Calculated properties

1. bare Ru(10-10), reaction MoO2Cl2 → MoO2Cl* + Cl*, 0.92 nm² cell: r2SCAN+rVV10 (remark: not checked against measurements; r2SCAN+rVV10's magnetism here may be an artefact; the path is probably at a poor site) ΔE_rxn (separated reactants → adsorbed products) -4.47 eV
2. dried amorphous SiO2, with strained, exposed Si and 1.4 free OH per nm², C atom (in C5H7O2; bonded to 3 H and C; C-C 1.49 Å) of reacted acetylacetone (enol) (split into C5H7O2 (on Si) and H (on O)), coverage 0.69 per nm²: PBEsol ΔSCF on r2SCAN+rVV10 geometries (remark: its lab check passed, but had no case like this; one small patch, and a learned potential made the glass; the surface is metastable, as it has a lower form; other products may be lower) C 1s XPS peak position on a binding-energy scale zeroed at the adsorbate-free surface's vacuum level and calibrated with one measured line 291.02 eV
3. amorphous InGaZnO4 of low density (5.24 g/cm³), O atom (neighbours Zn at 1.89 Å (which has 4 O), In at 2.02 Å (5 O), In at 2.09 Å (5 O)), defect-free, quenched sample 3, 1 eV broadening, energy scale calibrated to ZnO's measured peak: LAK with a full core hole on r2SCAN geometries (remark: not checked against measurements; a learned potential made the glass) σ_peak (O K-edge absorption, 1st of 4 peaks) 0.83 Mb, O K-edge XAS peak cross-section (peak 2 of 4) 0.88 Mb, peak absorption cross section σ_peak at the oxygen K edge (3rd peak out of 4) 0.47 Mb, σ_abs at the 4th of 4 O K-edge maxima 0.42 Mb
4. gaseous ReF2, name: rhenium difluoride: r2SCAN-D4//ωB97X-D3(BJ) (remark: not checked against measurements) IE_v 9.73 eV, IP_ad 8.97 eV, vertical electron affinity 1.61 eV, EA_ad 1.63 eV, anion VDE 1.73 eV
5. reaction Ti(CH3)Cl3(g) + 4 SiH2I2(g) → TiSi2(s) + 3/2 SiCl2(g) + 1/2 SiI2(g) + CH4(g) + 7 HI(g): optB88-vdW//rev-vdW-DF2 (remark: this method missed its lab check, putting depositions too far uphill) electronic energy change of the reaction, ΔE 6.50 eV, free energy of reaction, ΔGr, at 200 °C and a partial pressure of 1 bar for each gas 3.31 eV, free energy of reaction, ΔGr, at 300 °C and a partial pressure of 1 bar for each gas 2.70 eV, free energy of reaction, ΔGr, at 400 °C and a partial pressure of 1 bar for each gas 2.10 eV
6. HfO2/nitrided SiO2 on Si(001), mean line of the regular O atoms inside the amorphous SiO2 on the channel's lower face in a stack: r2SCAN ΔSCF on HSE06 geometries (remark: one small model of the interface; includes this model's interface dipole) XPS binding energy of O 1s from the silicon valence-band edge, calibrated to a single measured peak 532.36 eV
7. Si, S-vacancy complex, M_tot = 0 μ_B at q = 0, M_tot = 1 μ_B at q = -1: HISS (remark: the spin is unsure; a lower electronic state was found; such values missed their lab check) Franck–Condon relaxation energy in charge state 0 after a vertical transition from charge state -1 0.22 eV, Huang–Rhys factor S for relaxation in charge state 0 from the geometry of charge state -1 14, effective harmonic phonon energy of the q = 0 potential energy curve in the 0/-1 configuration coordinate diagram 16 meV, Franck–Condon relaxation energy in charge state -1 after a vertical transition from charge state 0 0.24 eV, Huang–Rhys factor S for relaxation in charge state -1 from the geometry of charge state 0 17, effective harmonic phonon energy of the q = -1 potential energy curve in the 0/-1 configuration coordinate diagram 14 meV
8. pair of neutral P and Te atoms in vacuum, unrestricted formalism, lowest electronic state obtained: scalar-relativistic r2SCAN excess of α over β electrons at an interatomic distance of 1.3 Å 1, excess of α over β electrons at an interatomic distance of 1.4 Å 1, excess of α over β electrons at an interatomic distance of 1.5 Å 1, excess of α over β electrons at an interatomic distance of 1.6 Å 1, excess of α over β electrons at an interatomic distance of 1.8 Å 1, excess of α over β electrons at an interatomic distance of 2 Å 1
9. Mo in Im-3m, Ge on Mo's site at the 1/2⟨111⟩ 71° mixed dislocation, Burgers vector 1/2⟨111⟩, line along ⟨111⟩, glide plane (110), one defect per 8.1 Å of line: DFT (PBEsol) (remark: the same calculation in r2SCAN missed its lab check in other metals) dislocation binding energy Eb (Eb > 0 means attraction) 0.86 eV
10. splitting of CH3CH* into CH3* and CH* on the silicon-terminated (021) face of ZrSi2 (c the shortest axis, b the longest): RPBE//rev-vdW-DF2 forward activation barrier from the adsorbed reactant 2.06 eV
11. lone platinum atom on a free-standing one-layer 1H-MoS2 membrane with one vacant S column (two S atoms missing): r2SCAN+rVV10 (remark: not checked against measurements) penetration barrier through the sheet from the landing site 2.71 eV
12. Ga dangling bond (backed by three N) with added OH near the interface of Al2SiO5 on GaN(0001), d = 0.8 Å into GaN, interface 1: Ga-polar GaN(0001)/Al2SiO5: DFT (r2SCAN) (remark: one site in one model; shallow levels aren't counted; a lower structure may be missing; the passivant also bonds to other atoms) thermodynamically stable charge state for all Fermi levels in the GaN gap 0.00 e